{"formula": "In2SeS2", "sg": "R-3m", "xc": "r²SCAN", "cell volume per atom [Å³/atom]": 24}
{"formula": "MnAl7Nb8O31F", "sg": "Cm", "xc": "r²SCAN", "calculated density [g/cm3]": 4.33, "energy relative to the most stable decomposition products [meV atom⁻¹]": 30, "cohesive energy [eV per atom]": 6.54}